Computed values

At the r2SCAN on HSE06 geometries level, a substitutional Zn impurity paired with a substitutional Ge impurity in c-silicon (charge -1, spin 1/2, about Cs symmetry, nucleus: Ge with 3 Si at 2.38 to 2.39 Å and 1 Zn at 2.55 Å, part of the defect and with the most spin) (remark: sensitive to the k-mesh) shows a Voronoi atomic spin population ρ of 0.274 electrons.

At the r2SCAN on HSE06 geometries level, a substitutional Mg impurity at the Si site in 4H-silicon carbide (4H polytype, charge -1, spin 1/2, on the quasi-cubic site of Si, about Cs symmetry, nucleus: Si with 4 C at 1.85 to 1.89 Å, 1.85 Å from the atom with the most spin, mean of 2 alike) shows a Voronoi atomic spin population ρ of 0.000 electrons.

At the r2SCAN on HSE06 geometries level, a substitutional F impurity at the O site paired with a substitutional Al impurity at the Si site in α-quartz silicon dioxide [No. 154] (charge -1, spin 1/2, about C1 symmetry, nucleus: Si with 3 O at 1.63 to 1.65 Å, with the most spin) (remark: this charge is never the stable one) shows a Voronoi atomic spin population ρ of 0.547 electrons.

At the PBEsol on HSE06 geometries level, a substitutional P impurity at the O site in m-hafnium dioxide (charge 0, spin 1/2, on the O site with 3 Hf at a mean 2.08 Å, about C1 symmetry, nucleus: P with 4 Hf at 2.42 to 2.78 Å and 3 O at 2.59 to 2.76 Å, part of the defect and with the most spin) (remark: this charge is never the stable one) shows a Voronoi atomic spin population ρ of 0.564 electrons.